sodium metaborate (Cc) was studied in DFT (PBEsol), where its lowest Γ-point phonon frequency excluding acoustic modes (imaginary reported as negative) equals 58.42 cm^-1, its relative permittivity ε_r (electronic contribution, averaged over directions) equals 2.218 and its long-wavelength refractive index n_∞ averaged over polarisation directions equals 1.489. Measurements on NaBO2 (R-3c) find a refractive index of 1.57 (at 589 nm, middle principal value).